Simulation summary

formula & case & theory & remark & result \\
\hline
antimony tritelluride (Sb2Te3) & Te PKA, tetradymite-type host, struck atom bonded to 3 Sb, 140-atom supercell, 0 K, lattice from r2SCAN+rVV10, kick about 3° from [000-1], 121° from a neighbour bond, straight-line path 2.2 Å from the Sb atom 4.8 Å ahead, one MD trajectory after a 10.9 eV recoil & r2SCAN molecular dynamics & - & time of the highest potential energy 231.5 fs; distance of the struck atom from its site (at the highest potential energy) 4.35 Å; closest Sb-Sb approach in the cell 3.53 Å; closest Sb-Te approach in the cell 2.63 Å; closest Te-Te approach in the cell 2.51 Å \\
InGaZnO4 & recoiling O atom, layered, Ga/Zn-ordered structure, axes b < a < c, bonded to 1 Ga and 3 In, 182-atom cell at 0 K, kicked along [-0.05 1 0.05], 39° from pointing at a bonded neighbour, on a line that passes 0.5 Å from the O atom 3.3 Å ahead, one trajectory after a recoil of 15.7 eV & r2SCAN molecular dynamics & may be off, as a trajectory didn't conserve energy well & time of the highest potential energy 113.0 fs; distance of the struck atom from its site (at the highest potential energy) 4.07 Å; closest Ga-Ga approach in the cell 2.87 Å; closest Ga-In approach in the cell 3.15 Å; closest Ga-O approach in the cell 1.66 Å; closest Ga-Zn approach in the cell 2.86 Å \\